Simulation summary

Ag₃Cd (space group P6₃/mmc), (0001) plane strained biaxially by -1.5%
functional: GGA-PBEsol
N(E) within ~0.2 eV of EF: 0.238 states/eV per atom
E_strained − E_unstrained: 3.850 meV/atom
average in-plane stress (σxx + σyy)/2 (tensile > 0): -2.808 GPa

CsCl-type CoSi (space group Pm-3m), -1.5% biaxial strain in the (001) plane
functional: r²SCAN
N(E) within ~0.2 eV of EF: 0.470 states/eV per atom
Fermi velocity averaged over the Fermi surface: 2.812 10⁵ m/s
spin polarization P close to the Fermi level: -59.14 %
largest on-site spin moment: 0.891 μB